Crystal; Functional; Interfacial energy [J/m2]
Tl deposited on CdS(000-1); DFT (r2SCAN); 0.161